hybrid DFT (HSE06) gives the O vacancy in rutile TiO2 (charge 0, spin 1, about C1 symmetry, nucleus: O with 3 Ti at 1.87 to 2.00 Å, 9.32 Å from the atom with the most spin) (remark: the sign means little, as η is near 1) a quadrupole coupling eQVzz/h of ¹⁷O of -1.32 MHz and a field-gradient asymmetry η of 0.97. r²SCAN on HSE06 geometries gives a complex of O-site S and Si-site C in quartz (SiO2) in P3_221 (charge +1, spin 1/2, about C1 symmetry, nucleus: O with 2 Si at 1.61 Å, 3.15 Å from the atom with the most spin) a quadrupole coupling eQVzz/h of ¹⁷O of -5.15 MHz and a net spin on the atom (in its Voronoi cell) of 0.010 electrons. hybrid DFT (HSE06) predicts that a complex of Hf-site Ta and Hf-site In in monoclinic HfO2 (charge -1, spin 1/2, about C1 symmetry, nucleus: O with 1 Hf at 2.01 Å, 1 Ta at 2.01 Å and 1 In at 2.24 Å, 2.01 Å from the atom with the most spin) (remark: the sign means little, as η is near 1) has a quadrupole coupling eQVzz/h of ¹⁷O of 1.46 MHz and a field-gradient asymmetry η of 0.98. r²SCAN on HSE06 geometries gives a complex of Zr-site Sc and O-site C in monoclinic ZrO2 (charge 0, spin 1/2, on the O site with 3 Zr at a mean 2.09 Å, about C1 symmetry, nucleus: O with 4 Zr at 2.12 to 2.30 Å, 2.64 Å from the atom with the most spin) (remark: this charge is never the stable one) a quadrupole coupling eQVzz/h of ¹⁷O of -0.76 MHz and a net spin on the atom (in its Voronoi cell) of 0.037 electrons.